Within HSE06 on r2SCAN geometries, a Zn atom (neighbours O at 1.87, 1.91 and 1.92 Å; H at 1.76 Å; nearest metal Zn at 2.81 Å; 1.76 Å from the defect) at interstitial H (charge 0; as H on metal; nearest metals Zn at 1.7 Å, Zn at 1.8 Å, Ga at 2.6 Å, Ga at 3.3 Å and Zn at 3.3 Å) in low-density amorphous structure of InGaZnO4 at 5.53 grams per cubic centimetre (remark: a learned potential made the glass; this form is never the stable one in HSE06) is found to have a local s spin magnetization inside the PAW sphere of -0.009 electrons, a p-projected spin density integrated over the atomic PAW sphere of 0.008 electrons and a l = 2 spin population in the atom's PAW augmentation sphere of 0.047 electrons.